Simulation summary

| crystal | space group | method | interband spacing to the next-higher band at the electron band edge [eV] | minimum energy spacing between the highest and second-highest valence bands near the band edge [eV] | smallest principal effective mass of holes [m₀] | effective hole mass mh* along the direction of largest mass [m₀] | abs(Ev↑ − Ev↓) [eV] | energy separation between the highest and second-highest valence bands at the VBM k-point [eV] |
|---|---|---|---|---|---|---|---|---|
| rhombohedral Cr2 In1 K1 O8 | No. 148 | r2SCAN+rVV10 | 0.36 | 0.00 | 6.36 | 7.87 | 0.00 | 0.13 |
| tetragonal B1 Nb1 O4 | No. 141 | r2SCAN+rVV10 | 0.97 | 0.38 | 1.57 | 4.64 | 0.00 | 0.48 |
| cubic Na3SbSe4 | I-43m | DFT-r2SCAN | 2.18 | 0.00 | 1.29 | 1.29 | 0.00 | 0.00 |
| ilmenite-type ZnSnO3 | R-3 | r2SCAN+rVV10 | 4.06 | 0.00 | 2.24 | 4.59 | 0.00 | 0.37 |
| orthorhombic Mg1 O5 Te2 | No. 60 | DFT-r2SCAN | 0.60 | 0.31 | 0.35 | 1.53 | 0.00 | 0.53 |
| M-fergusonite SmNbO4 | - | r2SCAN+rVV10 | 0.41 | 0.13 | 1.24 | 6.02 | 0.00 | 0.34 |
| trigonal O8 Rb3 Sc1 V2 | No. 164 | r2SCAN+rVV10 | 0.00 | 0.00 | 3.13 | 3.38 | 0.00 | 0.26 |
| Y2O2(O2) | C2/m | DFT-r2SCAN | 1.54 | 0.06 | 1.46 | 7.20 | 0.00 | 0.85 |